Calculated properties

We ran DFT-r2SCAN on interstitial H in TiSi2 (Fddd) (another low site, H next to 2 Si and 2 Ti, 1.50 Å from the nearest ideal Si site) and found that its closest H-Si contact is 1.73 Å and its closest H-Ti contact is 1.82 Å.
When Hᵢ diffusion in TiSi (Pnma, No. 62) (rate-limiting transition state for 3D diffusion, H with 1 Si and 2 Ti neighbors) is calculated with DFT-r2SCAN, the closest H-Si contact is 1.68 Å, the closest H-Ti contact is 1.72 Å, the d(H–nearest ideal Si site) is 1.60 Å and the jump length of H is 2.27 Å.